Computed values

Within r2SCAN meta-GGA, amorphous titanium-calcium (60 at.% Ti and 40 at.% Ca) (remark: a learned potential made the glass; the alloy has partly unmixed) is found to have a density of 2.73 g/cm³.